DFT results

Formula  Symmetry  System  Functional  Result
Cs2SiClBr5  I4mm  -  DFT-PBEsol  lowest q = 0 optical phonon frequency ν_opt (minus sign if imaginary) 38.31 1/cm; average high-frequency dielectric constant 3.322; n_avg (long-wavelength limit, mean over directions) 1.823
Zr₂TiSi₂  No. 127  -  PET-MAD-S 1.6 (machine-learned potential)  lowest q = 0 optical phonon frequency ν_opt (minus sign if imaginary) 139.2 1/cm
ZnS  P3m1  -1.5% biaxial strain in the (10-10) plane, other dimensions held  DFT-PBEsol  lowest q = 0 optical phonon frequency ν_opt (minus sign if imaginary) 32.05 1/cm
In₇PAs₆  No. 160  -1% [11-20] uniaxial strain  DFT-r2SCAN  lowest q = 0 optical phonon frequency ν_opt (minus sign if imaginary) 25.69 1/cm
HgNa₂Cs₂Sb₂  No. 166  lattice parameters set to Cs₂Na₂HgAs₂ values  DFT-PBEsol  lowest q = 0 optical phonon frequency ν_opt (minus sign if imaginary) 26.38 1/cm
AlGa₅N₄Sb₂  No. 25  -  DFT-HSE06  lowest q = 0 optical phonon frequency ν_opt (minus sign if imaginary) -352.4 1/cm
α-yttrium dicarbide  -  +2% [110] uniaxial strain  CHGNet 0.3.0 (machine-learned potential)  lowest q = 0 optical phonon frequency ν_opt (minus sign if imaginary) 72.54 1/cm
In₂Cu  No. 123  -  DFT-HSE06  lowest q = 0 optical phonon frequency ν_opt (minus sign if imaginary) 64.19 1/cm